Calculated properties

With BEEF-vdW, we obtain for As2BiP3Y6 in C2/m a DOS within ~0.4 eV of EF of 0.137 states/eV per atom. Calculations on Ag2HgS3SiTe in Cm (biaxial ε∥ = -1%, (010) plane) with r²SCAN yield a strain-induced change in total energy of 1.329 meV per atom and a ⟨σ∥⟩ (tension positive) of -0.846 GPa. Calculations on As3KMg4 in R-3m with HSE06 yield a density of 2.980 g cm⁻³, an average nearest-neighbour interatomic distance of 2.702 angstrom, a lattice constant a of 4.401 angstrom, a lattice constant c of 35.99 angstrom and a d_avg (As site to first-shell neighbours) of 2.722 angstrom. With PBEsol, we obtain for CoIn2 in Fm-3m a c44 of 36.02 GPa, a Poisson's ratio (Hill) of 0.322, a longitudinal sound velocity vl (polycrystalline) of 4.257 km s⁻¹, a speed of sound (shear waves, polycrystal) of 2.183 km s⁻¹ and a θD from the mean sound velocity of 272.8 K.